First-principles data

1. Cd2SSe (#123), uniaxial strain ∥ [001]: -1.6%: r2SCAN+D4 energy difference ΔE with respect to the unstrained lattice 1.992 meV per atom, σ (uniaxial, tension positive) -1.909 GPa
2. MgZnO2 (#31), under biaxial strain of +0.5% in the (001) plane: rigid-ion Morse (force field) energy difference ΔE with respect to the unstrained lattice 0.118 meV per atom, avg. in-plane stress (+ = tension) 0.327 GPa
3. Co7Ge4 (#187), under biaxial strain of +1% in the (0001) plane: SevenNet-0 (machine-learned potential) energy difference ΔE with respect to the unstrained lattice 2.119 meV per atom, avg. in-plane stress (+ = tension) 2.727 GPa
4. Cd6S5Se (#8), biaxially strained by +3% in the (001) plane, cell otherwise fixed: DFT (PBEsol) (remark: doubtful) energy difference ΔE with respect to the unstrained lattice 15.93 meV per atom
5. Fe5Co4Ni (R-3m), +2.25% biaxial strain in the (0001) plane: DFT (PBEsol) (remark: doubtful) energy difference ΔE with respect to the unstrained lattice 14.61 meV per atom
6. NaCo5O3F5 (#8), uniaxial strain ∥ [010]: -1.5%: SevenNet-0 (machine-learned potential) (remark: not the ground state) energy difference ΔE with respect to the unstrained lattice 0.542 meV per atom, σ (uniaxial, tension positive) -0.947 GPa
7. NbP (#109), under biaxial strain of +0.75% in the (100) plane: DFT (PBEsol) energy difference ΔE with respect to the unstrained lattice 1.599 meV per atom, avg. in-plane stress (+ = tension) 2.413 GPa
8. CsCl-type HgMn, under uniaxial strain of +1% in the [001] direction, other dimensions fixed: PET-OMat-S (machine-learned potential) energy difference ΔE with respect to the unstrained lattice 0.537 meV per atom, σ (uniaxial, tension positive) 0.896 GPa
9. HfSiO4 (F-43m), +2% biaxial strain in the (111) plane, other dimensions held: CHGNet 0.3.0 (machine-learned potential) energy difference ΔE with respect to the unstrained lattice 13.28 meV per atom, avg. in-plane stress (+ = tension) 4.525 GPa
10. zinc-blende GaN (F-43m), +1.6% uniaxial strain along [001]: Tersoff (force field) energy difference ΔE with respect to the unstrained lattice 1.475 meV per atom, σ (uniaxial, tension positive) 2.629 GPa
11. MgZnSiO4 (#12), uniaxial strain ∥ [010]: -3%: DFT (PBE) energy difference ΔE with respect to the unstrained lattice 2.574 meV per atom, σ (uniaxial, tension positive) -2.778 GPa
12. wurtzite ZnO (P63mc), +0.75% biaxial strain in the (0001) plane: Tersoff (force field) energy difference ΔE with respect to the unstrained lattice 0.911 meV per atom, avg. in-plane stress (+ = tension) 1.651 GPa
13. ZrTiSe4, two-dimensional (2D) nanosheet, -0.8% equibiaxial in-plane strain: PET-OMat-S (machine-learned potential) energy difference ΔE with respect to the unstrained lattice 1.092 meV per atom, mean normal membrane stress (tension positive) -0.565 N/m
14. Pt4Ni4GeSi7 (#6), under biaxial strain of -3.6% in the (001) plane: SevenNet-0 (machine-learned potential) energy difference ΔE with respect to the unstrained lattice 22.40 meV per atom, avg. in-plane stress (+ = tension) -7.030 GPa
15. GaAl2P2As (Imm2), +1.5% shear strain between [001] and [100]: GFN1-xTB (tight binding) energy difference ΔE with respect to the unstrained lattice 0.710 meV per atom, shearing stress (τ) 0.694 GPa
16. C1b NiMnSb, under uniaxial strain of +2.4% in the [001] direction, other dimensions fixed: CHGNet 0.3.0 (machine-learned potential) energy difference ΔE with respect to the unstrained lattice 3.426 meV per atom, σ (uniaxial, tension positive) 2.412 GPa
17. rutile GeO2, shear strain of +3.38% between the [110] and [001] directions: PET-OMat-S (machine-learned potential) energy difference ΔE with respect to the unstrained lattice 4.634 meV per atom, shearing stress (τ) 4.454 GPa
18. Ir3Co (#65), under biaxial strain of +1.5% in the (001) plane: PET-OMat-S (machine-learned potential) energy difference ΔE with respect to the unstrained lattice 10.11 meV per atom, avg. in-plane stress (+ = tension) 7.700 GPa
19. Na2LiF3 (P-3m1), +1% biaxial strain in the (0001) plane: PBEsol+D3(BJ) energy difference ΔE with respect to the unstrained lattice 0.773 meV per atom, avg. in-plane stress (+ = tension) 1.192 GPa
20. SnPtS4 (#12), under biaxial strain of +1% in the (100) plane: MACE-MPA-0+D3(BJ) (machine-learned potential) energy difference ΔE with respect to the unstrained lattice 2.184 meV per atom, avg. in-plane stress (+ = tension) 1.702 GPa
21. rock-salt SrS (Fm-3m), +2.4% biaxial strain in the (110) plane: PBE+D3 energy difference ΔE with respect to the unstrained lattice 9.635 meV per atom, avg. in-plane stress (+ = tension) 2.252 GPa
22. In2Ga2As3P (#156), under biaxial strain of +1% in the (10-10) plane: DFT (PBE) energy difference ΔE with respect to the unstrained lattice 1.750 meV per atom, avg. in-plane stress (+ = tension) 1.108 GPa
23. Ga2SeS (#186), under biaxial strain of -0.75% in the (0001) plane: MACE-MPA-0+D3(BJ) (machine-learned potential) energy difference ΔE with respect to the unstrained lattice 1.134 meV per atom, avg. in-plane stress (+ = tension) -1.050 GPa
24. ThCu2Sn2 (P4/nmm), +1% biaxial strain in the (001) plane: DFT (PBEsol) energy difference ΔE with respect to the unstrained lattice 1.245 meV per atom, avg. in-plane stress (+ = tension) 0.841 GPa
25. Li2TaNbO6 (R-3), +1.5% uniaxial strain along [0001]: DFT (PBE) energy difference ΔE with respect to the unstrained lattice 1.567 meV per atom, σ (uniaxial, tension positive) 3.271 GPa
26. LiSbTe2 (#166), under biaxial strain of -1% in the (0001) plane: PET-OMAD-S (machine-learned potential) energy difference ΔE with respect to the unstrained lattice 1.204 meV per atom, avg. in-plane stress (+ = tension) -0.708 GPa
27. CdZnO2 (#156), under biaxial strain of +3% in the (0001) plane: SevenNet-0+D3(BJ) (machine-learned potential) energy difference ΔE with respect to the unstrained lattice 10.38 meV per atom, avg. in-plane stress (+ = tension) 3.755 GPa
28. SnGeSb4Te8, sheet, +4% biaxial strain in its plane: DFT (LDA) energy difference ΔE with respect to the unstrained lattice 23.88 meV per atom, mean normal membrane stress (tension positive) 3.921 N/m
29. Ta3Nb2C5 (#166), biaxially strained by +1% in the (0001) plane, cell otherwise fixed: PET-MAD-S 1.6 (machine-learned potential) energy difference ΔE with respect to the unstrained lattice 3.671 meV per atom, avg. in-plane stress (+ = tension) 5.236 GPa
30. Cu2InGaSe4 (I-4), +4.5% uniaxial strain along [001], other dimensions held: PET-OMat-S (machine-learned potential) energy difference ΔE with respect to the unstrained lattice 11.13 meV per atom, σ (uniaxial, tension positive) 3.231 GPa
31. TaNb4N5 (P-6m2), +2.4% biaxial strain in the (11-20) plane, other dimensions held: DFT (PBEsol) energy difference ΔE with respect to the unstrained lattice 30.75 meV per atom, avg. in-plane stress (+ = tension) 18.67 GPa
32. HfWO4 (#14), uniaxial strain ∥ [010]: -0.5%: MACE-MPA-0 (machine-learned potential) energy difference ΔE with respect to the unstrained lattice 0.079 meV per atom, σ (uniaxial, tension positive) -0.436 GPa